Calculated properties

InAl₇N₈ (space group Cm, #8), vanadium-on-Al substitution, an ordered alloy, on the 4b site with 4 N neighbours at a mean 1.90 Å, with the pure elements as reservoirs / rev-vdW-DF2 with HSE06 band edges (remark: not checked against measurements) / defect formation energy at mid-gap 1.96 eV / defect charge state q (E_F at midgap) 1 e
a-InGaO (In:Ga = 3:1), H atom (neighbours Ga at 1.65 Å (which has 4 O), In at 1.81 Å (5 O); nearest O at 2.44 and 2.47 Å; H at 2.08 Å) at an O vacancy holding two H (charge 0; as two H on metals; the missing O was bonded to 3 In and 1 Ga; nearest metals Ga at 2.1 Å, In at 2.2 Å, In at 2.2 Å, In at 2.3 Å and In at 3.6 Å) / r2SCAN (remark: such values missed their lab check, which had only other elements; a learned potential made the glass) / ²H C_Q 0.081 MHz / quadrupolar asymmetry parameter η_Q 0.31
m-hafnium oxide, W–vacancy defect pair (W_{Hf}–V_{O}), on the O site with 3 Hf neighbours at a mean 2.08 Å, net spin 2 μB at charge -2 and 1 μB at charge -3 / DD-r2SCAN (remark: the spin is unsure; the host also self-traps holes; such values missed their lab check) / vertical luminescence energy for valence-band hole capture, initial defect charge -3 4.76 eV / Franck-Condon photoionization energy for hole release from charge -2 6.38 eV
gaseous GeMe3(NH2), name: aminotrimethylgermane / binary-encounter-Bethe (BEB) theory on G0W0 levels//ωB97X-D3(BJ) (remark: not checked against measurements) / E(σ_max) for electron-impact ionization 70 eV
monoclinic ZrO2 (space group P21/c), Cu on Zr's site, net spin 0 μB at charge -1 and 1 μB at charge -2 / DD-r2SCAN (remark: the spin is unsure; such values missed their lab check) / Franck–Condon energy E_FC in final charge state -1, from the ground-state geometry of initial charge state -2 1.13 eV / S (q = -1, from the q = -2 geometry) 23 / effective vibrational energy ħΩ of the charge -1 state along the -1/-2 configuration coordinate 44 meV / Franck–Condon energy E_FC in final charge state -2, from the ground-state geometry of initial charge state -1 1.20 eV / S (q = -2, from the q = -1 geometry) 26 / effective vibrational energy ħΩ of the charge -2 state along the -1/-2 configuration coordinate 41 meV
Ti-O hydrolysis step in acidic wet etching of TiO₂ (modeled by the Ti(OH)₃-OTi(OH)₃ cluster) with aqueous H₃O⁺, 3 further explicit waters, etchant at 1 mol/L, hydrolysis / r2SCAN-D4/SMD//B3LYP-D4 (remark: this method missed its lab check; the change with temperature is unreliable; the metal has fewer neighbors than in many solids, so may react far more easily than its film; the metal may hold too few waters; ωB97M-V's barriers on metals are below measured ones; forms with a further bridge, which can be much lower, were left out) / log10 of the reaction rate per bond in 1/s from the Eyring equation at 80 °C with 1 M etchant 5.5 / log10 of the reaction rate per bond in 1/s from the Eyring equation at 160 °C with 1 M etchant 5.1
conversion of adsorbed CH₃CH₂I to adsorbed CH₃CHI plus adsorbed hydrogen on Ru(0001) covered beforehand by 2.9 TMM per nm², 1.02 nm² cell, tmm: trimethylenemethane / harmonic transition-state theory on r2SCAN+rVV10//rev-vdW-DF2 (remark: the same calculation in rev-vdW-DF2 missed its lab check on clean surfaces' barriers; further bonds break past the saddle) / log₁₀ of the forward rate constant k_f (s⁻¹) at 200 °C 0.4 / log₁₀ of the forward rate constant k_f (s⁻¹) at 300 °C 2.3 / log₁₀ of the forward rate constant k_f (s⁻¹) at 400 °C 3.7 / lg(k_rev/s⁻¹) at 300 °C, site-normalised, unit coverages 3.4 / log10 of the reactive sticking coefficient at 300 °C, neglecting site blocking by the layer -10.7
low-cristobalite SiO₂(101) carrying 4.9 single (Q³) SiOH groups per 100 Å², reaction La-O-H* + AlMe3 → La-O-AlMe2* + CH4 (next cycle's ligand exchange; following O-H* + LaCp3 → O-La(C5H5)2* + CpH and then O-La(C5H5)2* + H2O → O-La(C5H5)(OH)* + CpH and then O-La(C5H5)(OH)* + H2O → O-La(OH)2* + CpH; the grafted La is bonded to two O and two OH of the surface), 1.63 nm² cell / transition-state theory on rev-vdW-DF2//r2SCAN+rVV10 (remark: r2SCAN+rVV10 missed its lab check on barriers; the starting surface has a lower form) / log10 of the first-order rate constant in s⁻¹ for barrier crossing from the adsorbed state at 100 °C 0.8 / log10 of the first-order rate constant in s⁻¹ for barrier crossing from the adsorbed state at 200 °C 3.5 / log10 of the first-order rate constant in s⁻¹ for barrier crossing from the adsorbed state at 300 °C 5.3 / log10 of the first-order rate constant in s⁻¹ for barrier crossing from the adsorbed state at 400 °C 6.6
a-InGaO (In:Ga = 2:1), O atom (bonded to 1 In and 2 Ga; 3.23 Å from the defect) at an O vacancy holding two H (charge +2; as one H on metal and a hydroxyl; the missing O was bonded to 2 In and 2 Ga; nearest metals Ga at 1.8 Å, Ga at 1.9 Å, In at 2.7 Å, In at 3.2 Å and Ga at 3.5 Å) / r2SCAN (remark: such values missed their lab check; a learned potential made the glass; includes a lasting rearrangement of the glass) / C_Q (e²qQ/h) of ¹⁷O 4.16 MHz / quadrupolar asymmetry parameter η_Q 0.37
SiBCN (amorphous, 8 at% H, model formula Si₂₈B₂₄N₅₄C₈H₁₀), reaction Si-C + CH3OH → Si-OCH3 + H-C of one molecule with one Si-C bond, at one 1.9 Å bond picked as typical, with the attacked Si bonded to 2 N and 2 C, and the leaving C to 2 B and 2 Si at angles of 95°, 115° and 130° to the bond / transition-state theory on r2SCAN+rVV10 (remark: not checked against measurements; the glass is a bond-switching model; other bonds change too; this glass's gap and easiest reactions may be those of defects; the attacked bond doesn't fully break; no tunnelling or back reaction) / log10(r/s⁻¹) for the per-bond rate r at 400 °C and an equilibrium gas pressure of 1 bar -21.6 / log10(r/s⁻¹) for the per-bond rate r at 900 °C and an equilibrium gas pressure of 1 bar -11.1
interstitial H near the HfO₂/Ge(001) interface, 0.5 Å into the Ge from interface 2, the lower (001) face of Ge against HfO2, bonded to 1 O at charge +1, bonded to 1 O at charge -1, Fermi level at the VBM of Ge, against H2 molecules / HSE06 (remark: one site in one model; its depth differs with its charge; not checked against measurements) / E_f (q = +1) -1.43 eV
regular Si atom (as a self-trapping site) near the interface of SiO2 on Si3N4, 5.4 Å into the amorphous Si3N4 from interface 1, at a site bonded to 4 N / HSE06 (remark: one site in one model; the carrier is trapped on other atoms nearby; this method missed its lab check) / (0/-1) charge transition level above the VBM of amorphous Si₃N₄ 3.32 eV / trap depth below the conduction band of amorphous Si₃N₄, 0/-1 transition 1.13 eV / (0/-1) charge transition level above the VBM of amorphous SiO₂ 5.73 eV / trap depth below the conduction band of amorphous SiO₂, 0/-1 transition 1.74 eV
2H-molybdenum disulfide (space group P6₃/mmc, #194), C–Cl defect pair (C_{S}–Cl_{S}), 2H polytype, at the measured lattice, charge 0, C3v symmetry, local vibrational mode: the 2nd highest of 2 / PBEsol / harmonic vibrational wavenumber 599 cm-1
bare AlN(10-10), ordered monolayer of the phosphonic acid C4H11O3P (R-PO(OH)2 → RPO3H* + H*, R = butyl, H* on a surface anion) / optB88-vdW on rev-vdW-DF2 geometries (remark: this kind of calculation missed its lab check; at one density or more, protons moved, so the layer isn't quite the equation's product; at one density or more, the molecules pull a cation off the surface, and may etch it) / surface density that minimises the energy per adsorbed molecule (2.59, 3.24 and 4.32 compared) 3.24 molecules/nm²
amorphous Si3N4 with 4.3 NH2 and 4.3 NH per nm², etch step (*N)2(*NH)Si(NH2) + HCl(g) → (*N)(*NH)SiCl(NH2) + *NH (HCl breaking the Si-N back bond (to *N)), at the Si that starts bonded to N at 1.71, N at 1.71, N at 1.81 and N at 1.85 Å, whose 1.85 Å bond breaks, 1.16 nm² cell / r2SCAN+rVV10 (remark: its edge-sharing tetrahedra may be unusually reactive; one patch of a glass that a learned potential made; one site of one small amorphous model; the surface is metastable, as it has a lower form) / highest occupied eigenvalue of the reacted slab, referenced to the vacuum level, with no gas-phase products present -4.97 eV / E_LUMO of the reacted slab (E_vac = 0, any gas product removed) -0.98 eV / change in outward dipole moment per cell after the reaction step and removal of any gaseous product, relative to the surface before the step -0.26 e Å
NH₂ on Ir(100) / rev-vdW-DF2 / net adsorbate charge (Bader partitioning of the electron density) -0.20 e / adsorbate-induced work function change, one adsorbate per 1.19 nm² -0.47 eV / highest harmonic wavenumber of the adsorbate 3452 cm-1
theta-alumina, Ga–Mg defect pair (Ga_{Al}–Mg_{Al}), charge 0, spin 1/2, on the Al site with 4 O at a mean 1.77 Å and the Al site with 6 O at a mean 1.93 Å, about C1 symmetry, nucleus: Ga with 4 O at 1.82 to 1.84 Å, part of the defect, 4.23 Å from the atom with the most spin / DD-PBE0 on HSE06 geometries (remark: HSE06, which gave the structure, may spread the hole too far) / nuclear quadrupole coupling constant (NQCC) of gallium-69 17.2 MHz / spin density integrated over the atom's Voronoi cell 0.000 electrons
[Mg(SO₄)(OH)(H₂O)₄]− in water, octahedral, singlet, ligand bound by 1 sulfuryl O; ligand, in any protonation state: sulfate / B3LYP-D4/C-PCM with 12 explicit outer waters / average Mg–O bond length to the ligand's sulfuryl O atoms 2.126 Å / average Mg–O(hydroxide) bond length 2.023 Å / mean Mg–O(aqua) distance 2.125 Å / number of H-bonds donated by the solute to the outer waters 6 / no. of H-bonds accepted from outer H₂O 9
aqueous cleavage of the Si-Si bond of Si(NH2)3-SiH3 (a cluster model of silicon-rich nitride) by water, 3 further explicit waters, in pure water, associative path / ωB97M-V/SMD//B3LYP-D4 (remark: this method missed its lab check) / ΔG‡ component at 25 °C from the electronic energy in vacuum 59.3 kJ/mol / ΔΔG‡_solv (continuum model, 25 °C) -38.9 kJ/mol / zero-point vibrational energy (ZPVE) contribution to the Gibbs energy of activation at 25 °C 7.4 kJ/mol / thermal enthalpy term in the activation free energy at 25 °C -1.6 kJ/mol / −TΔ‡S (25 °C) 46.8 kJ/mol
amorphous In-Ga-Zn oxide (In:Ga:Zn = 4:1:1), In atom (bonded to 5 O; 3.70 Å from the defect) at an O vacancy holding two H (charge 0; as two H on metals; the missing O was bonded to 3 In; nearest metals In at 2.1 Å, In at 2.2 Å, In at 2.2 Å, In at 3.0 Å and In at 3.4 Å) / HSE06 on r2SCAN geometries (remark: such values missed their lab check, which had only other elements; a learned potential made the glass) / ¹¹⁵In quadrupolar coupling constant C_Q 271 MHz
polar Pca2₁ phase of Hf₀.₅Zr₀.₅O₂ with 3.12 cat.% Sr and compensating vacancies on 1.56% of O sites, (001) film at 0% biaxial strain, one quasi-random Zr16Hf15SrO63 cell, uniform polarization reversal through the tetragonal structure / PBEsol (remark: the same calculation in r2SCAN+rVV10 missed its lab check; real films switch at far lower fields) / intrinsic switching field from the maximum slope of the energy path, forward 11.2 MV/cm / intrinsic coercive field from max. dE/dP along the path, backward switching 7.8 MV/cm
zinc blende cadmium sulfide, Mn-on-Cd substitution (Mn_{Cd}) / r2SCAN / Bader charge on Mn for defect charge state q = 0 1.24 e
a-GaZnO (Ga:Zn = 1:1), O atom (bonded to 2 Ga and 1 Zn; 2.79 Å from the defect) at an O vacancy with one H 4.0 Å away (charge -1; as H on metal; the missing O was bonded to 2 Ga and 2 Zn; the metals nearest to the vacant site are Ga at 1.3 Å, Zn at 1.8 Å, Zn at 2.1 Å, Zn at 3.2 Å and Zn at 3.4 Å) / r2SCAN (remark: not checked against measurements; a learned potential made the glass; metals trap two of the electrons; without the cell's charged background, about 0.2 eV higher per unit of positive charge; with the core hole its sign may differ) / O 1s XPS binding energy shift (initial-state approximation) referenced to the mean of all O sites in the defect-free film -0.29 eV / change in the atom's initial-state O 1s binding energy on introducing the defect -0.08 eV
F-43m phase of BAs with Sn-for-B substitution at 6.25% of the B positions (doping level 2.3×10²¹ cm⁻³), periodic array of neutral dopants, at the undoped r2SCAN lattice, no spin-orbit coupling / TASK on r2SCAN geometries (remark: not checked against measurements) / Fermi energy above the conduction band edge for jellium doping of the pure host to the same electron density 0.468 eV
Ru at the Σ5 (310)[001] symmetric tilt grain boundary in bcc W, substituting for W, 3.15 solute atoms per nm² / PBEsol + Landauer transport (remark: the same calculation in r2SCAN missed its lab check on pure metals' clean boundaries; may not be converged) / increase in resistance-area product over the clean boundary 0.030 fΩ m² / RA 1.06 fΩ m² / average reflection probability R 50.3 % / area-normalised Landauer conductance, G/A 0.4731 ×10¹⁵ S/m²
otherwise hydrogen-terminated Si(110) surface, band of the bend of SiH bonded to three Si (2 modes per cell) beside the reacting site before the step H2O(g) → OH* + H* (at two bonded surface atoms (bare Si and bare Si)), 1.3 nm² cell / r2SCAN+rVV10 (remark: not checked against measurements) / absolute IR intensity A per cell (E-field perpendicular to the surface) 1.2 km/mol
one Si guest atom on free-standing monolayer h-BN with a double vacancy (two neighbouring atoms removed), at its deepest site / HSE06-D3(BJ) on r2SCAN+rVV10 geometries (remark: bonds of the sheet break open) / computed band gap at Γ for a periodic sheet of 70 atoms 3.36 eV
In-Ga-Zn oxide (amorphous, 1:2:1 metal atomic ratio), O atom (bonded to 1 In and 2 Ga; 3.48 Å from the defect) at interstitial H (charge -1; as a hydroxyl; nearest metals Ga at 2.5 Å, Ga at 2.5 Å, Ga at 2.8 Å, In at 2.8 Å and In at 3.0 Å) / r2SCAN (remark: such values missed their lab check; a learned potential made the glass; it may ionize in a larger cell; metals trap two of the electrons, and in HSE06 such forms are almost never as stable as charge +1; includes a lasting rearrangement of the glass) / C_Q (e²qQ/h) of ¹⁷O 5.96 MHz / quadrupolar asymmetry parameter η_Q 0.22
lone Nb adatom on TiN(111) with a complete NH adlayer where the next N atoms would sit, unreacted with the surface / r2SCAN+rVV10 (remark: this method missed its lab check; rests on an intact structure that is metastable against reacting with the surface; an idealized termination) / adatom adsorption energy vs. free atom, sign chosen so that positive means bound 4.40 eV
a-InZnO (In:Zn = 1:2), Zn atom (bonded to 4 O; 2.89 Å from the defect) at an O vacancy (charge 0; the missing O was bonded to 2 In and 1 Zn; nearest metals In at 1.6 Å, Zn at 1.6 Å, In at 2.1 Å, Zn at 2.9 Å and Zn at 3.2 Å) / LAK on r2SCAN geometries (remark: such values missed their lab check; a learned potential made the glass) / ⁶⁷Zn quadrupole coupling constant (C_Q) -19.8 MHz
the aqueous cleavage of the W-O bond of WO2(OH)-OWO2OH (a cluster model of WO3) by F⁻, 3 further explicit waters, etchant at 1 mol/L, a path on which the metal first binds the new group / B3LYP-D4/C-PCM (remark: this method missed its lab check; rough, as its top isn't a saddle; the metal has fewer neighbors than in many solids, so may react far more easily than its film; the metal may hold too few waters; ωB97M-V's barriers on metals are below measured ones; forms with a further bridge, which can be much lower, were left out) / ΔG(lower → upper point) at T = 25 °C using the barrier-determining pair from ωB97M-V 56.7 kJ/mol
a Ga vacancy near the interface of Al2O3 on In0.5Ga0.5As(110), 1.0 Å into the In0.5Ga0.5As from interface 1, the upper (110) face of In0.5Ga0.5As against Al2O3, at a site bonded to 3 As + 1 O / HSE06 (remark: one site in one model; one charge is only metastable; includes a wider rearrangement of the stack; the carrier is trapped on other atoms nearby; not converged with the cell's size; this method missed its lab check; includes rebonding) / vertical trap level above E_V of In₀.₅Ga₀.₅As, charge state -2 → -1 0.31 eV / energy gained by relaxing the defect in charge state -1 from the geometry of charge state -2 0.83 eV / configuration coordinate displacement ΔQ for the -1/-2 transition 22.1 amu^½ Å